RPBE gives NbMo (space group Pm-3m) (remark: doubtful: it includes the strain energy of another functional's geometry) an energy of mixing from Mo and Nb in the Im-3m structure of -120.2 meV/atom. r²SCAN predicts that cubic MoNb3 (space group Fm-3m) (remark: doubtful: it includes the strain energy of another functional's geometry) has an energy of mixing from Mo and Nb in the Im-3m structure of -56.78 meV/atom.